DFT results

According to DFT-PBEsol, NbPt₂ in Immm has a DOS near E_F (about ±0.2 eV) of 0.531 states/eV per atom, an average band velocity magnitude at E_F of 6.276 10⁵ m/s, a Hill-averaged shear modulus G_H of 123.8 GPa, a VRH Young's modulus of 322.7 GPa, a Poisson's ratio (Voigt–Reuss–Hill average) of 0.303 and a polycrystalline longitudinal elastic wave velocity v_l of 5.047 km/s.